{"compound": "monoclinic HfO2", "space_group": "P21/c", "system": "cobalt in an interstitial position, net spin 1 μB at charge -2 and 0 μB at charge -3", "method": "HSE06", "remark": "one charge is never the lowest (negative U); may be a broken-symmetry spin state; the host also self-traps holes; such values missed their lab check", "luminescence band width at 0 K for capture of a hole by the defect with charge -3 [eV]": 0.45}